Calculated properties

Crystal  Symmetry  Case  Theory  Remark  Result
monoclinic LaNb3O9  P21/m  (1 0 -2)-oriented surface, 2 O termination above 2 O and LaO, from the bulk band edges  DFT (r2SCAN)  -  conduction band minimum below the vacuum level 4.57 eV
MnGa4  Im-3m  dilute V solute  DFT (r2SCAN)  it replaces Mn  E_sol at the solubility limit 0.12 eV; solute-induced volume change 5.5 Å³ per solute atom
V4Co5Sb5  I-4  (110) surface, ending in half a plane of Sb over Co, from the bulk band edges  DFT (r2SCAN)  -  ionization energy 4.76 eV
Mn0.5Ga0.5Pd2  Pnma  random alloy  DFT (r2SCAN)  -  atomic volume 14.7 Å³/atom
tetragonal In2S3  -  Zn on the In site (ZnIn), site multiplicity 8, Wyckoff letter e, coordinates 0 0.25 0.2  r²SCAN with HSE06 band edges  -  zero-phonon energy for electron capture at a centre of charge 0 1.32 eV; reorganisation energy λ for electron capture by a centre of charge 0 0.76 eV; average phonon energy for electron capture in charge state 0 25 meV; lower limit of the Huang-Rhys parameter for electron capture at q = 0 29.9; configuration-coordinate crossing-point barrier for electron capture by the 0 charge state 0.11 eV; emission peak energy for radiative electron capture in charge state 0 0.56 eV
cubic NaPrTe2  Fd-3m  Zr on the Pr site (ZrPr)  r²SCAN+rVV10 with HSE06 band edges  further charges may be stable  emission linewidth at room temperature for hole capture by the 0 charge state 0.26 eV
tetragonal ordered CuIn0.5Al0.5Te2  I-4  Mg on the Al site (MgAl)  r²SCAN+rVV10 with HSE06 band edges  -  ε(0/−) − E_v 0.05 eV; E_c − ε(0/−) 1.50 eV
orthorhombic HfMnSi  Pnma  (1 0 1)-oriented surface, HfSi termination above Hf  DFT (r2SCAN)  -  m_loc of the uppermost Mn sites 3.33 Bohr magnetons
rhombohedral Al2(SeO4)3  R-3  (01-12)-oriented surface, half a plane of O termination above half a plane of O and O  DFT (r2SCAN)  -  outward relaxation of surface O atoms relative to the slab center 0.17 Å
orthorhombic Hf2AlSi2  Immm  (1 1 0)-oriented surface, Al termination above Si  DFT (r2SCAN)  -  work function 4.28 eV
CdS  P63mc  Co on Cd's site, site 2a at 0 0 0  r²SCAN+rVV10 with HSE06 band edges  further charges may be stable  zero-phonon energy for electron capture at a centre of charge +1 1.98 eV; reorganisation energy λ for electron capture by a centre of charge +1 0.24 eV; average phonon energy for electron capture in charge state +1 35 meV; lower limit of the Huang-Rhys parameter for electron capture at q = +1 7.0; configuration-coordinate crossing-point barrier for electron capture by the +1 charge state 3.07 eV; emission peak energy for radiative electron capture in charge state +1 1.74 eV
triclinic NaZn2(SO3)2(OH)·H2O  P-1  -  r²SCAN+rVV10  -  atomic volume 10.8 Å³/atom
SiP  R-3m  -  r²SCAN+rVV10  -  overall nucleus-to-nucleus thickness of the 2D sheet 4.31 Å; strain ε of the layer when freed from the bulk 0.0 %; basal spacing of the crystal 7.60 Å; minimum interlayer atom–atom distance 3.87 Å
orthorhombic TlMoO2(PO4)  Fddd  (1 1 1)-oriented surface, O termination above O and TlO, from the bulk band edges  hybrid DFT (HSE06)  -  conduction band minimum below the vacuum level 4.52 eV
CdAl4As4Se  R3m  Mg on Al's site, site 3a at 0 0 0.59  r²SCAN with HSE06 band edges  further charges may be stable  ε(0/−) − E_v 0.23 eV; E_c − ε(0/−) 2.01 eV
orthorhombic Zn(NH3)CO3  Pna21  F on the O site (FO), lattice site 4a (0.22 0.97 0.17), host decomposition products as atomic reservoirs  r²SCAN+rVV10 with HSE06 band edges  -  E_f(q = +1, E_F = E_VBM) -0.76 eV; E_f(q = 0, E_F = E_VBM) 2.84 eV; E_f(q = -1, E_F = E_VBM) 5.55 eV
trigonal Pd3P2S8  P-3m1  Cl on the S site (ClS), Wyckoff position 2d (1/3, 2/3, 0.6), most favorable growth conditions for the defect  r²SCAN+rVV10 with HSE06 band edges  further charges may be stable  defect formation energy with E_F halfway between the VBM and CBM 0.75 eV
In(SeO3)(OH)  P-1  Cl on O's site, site 2i at 0.35 0.88 0.31  r²SCAN with HSE06 band edges  -  ε(+/0) − E_v 3.15 eV; E_c − ε(+/0) 2.02 eV; ε(0/−) − E_v 3.21 eV; E_c − ε(0/−) 1.95 eV
monoclinic Ba2Yb(BO3)2Cl  P21/m  (1 0 -1)-oriented surface, Ba (out of BaO) termination above O, O (out of BaO) and B, from the bulk band edges  DFT (r2SCAN)  -  ionization energy 4.01 eV
Mn5Si3-type Nb5Si3  -  (10-11)-oriented surface, half a plane of Nb termination above Si  DFT (r2SCAN)  -  work function 3.88 eV
cubic ZrAuIn  F-43m  (3 1 1)-oriented surface, half a plane of Au termination above Zr, from the bulk band edges  DFT (r2SCAN)  -  conduction band minimum below the vacuum level 3.28 eV
orthorhombic perovskite YScO3  -  neutral Y vacancy defect (VY), under yttrium-rich conditions  DFT (r2SCAN)  -  formation energy before geometry optimization 15.40 eV; change in total magnetic moment 1 Bohr magnetons
tetragonal GeO2  P42/mnm  Ag_i diffusion, rutile, singly positive  DFT (r2SCAN)  -  migration barrier along [0 0 1] 0.16 eV; upper bound on the 3D migration barrier 1.57 eV
Y5Si2.25In0.75  P63/mcm  disordered solid solution  DFT (r2SCAN)  -  atomic volume 25.9 Å³/atom
tetragonal NbRhIr2  P4/mmm  (1 0 0)-oriented surface, half a plane of RhIr termination above NbIr  DFT (r2SCAN)  -  scalar surface stress ½ Tr f (positive if tensile) 2.2 N/m
BaGe2  Pnma  Sb on Ge's site, site 4c at 0.42 0.25 0.59  r²SCAN with HSE06 band edges  -  ε(+/0) − E_v 0.93 eV; E_c − ε(+/0) 0.06 eV
α-quartz SiO2  P3221  F on the O site adjacent to Sn on the Si site (FO–SnSi)  DFT (r2SCAN)  -  ε(+/0) − E_v 2.87 eV
BiNbO4  P-1  neutral Nb vacancy, site 2i at 0.28 0.66 0.68, Nb-rich  DFT (r2SCAN)  -  formation energy before geometry optimization 18.79 eV; change in total magnetic moment 1 Bohr magnetons
cubic C  Fd-3m  Cl in an interstitial position (Cl_i)  r²SCAN with HSE06 band edges  -  ε(+/0) − E_v 1.89 eV; E_c − ε(+/0) 3.42 eV; ε(0/−) − E_v 3.10 eV; E_c − ε(0/−) 2.21 eV
monoclinic MnTi2Se6  C2/m  -  r²SCAN+rVV10  -  first-neighbor distance r(Mn–Se) 2.49 Å; first-neighbor distance r(Ti–Se) 2.54 Å
Si  -  Pt substitutional adjacent to Li in an interstitial position (Pt_Si–Li_i)  DFT (r2SCAN)  -  ε(+/0) − E_v 0.32 eV; ε(0/−) − E_v 0.67 eV
GdV0.25Ga0.75O3  Pnma  disordered solid solution  r²SCAN+U  -  avg. NN spacing (V–O) 2.01 Å; avg. NN spacing (Ga–O) 1.99 Å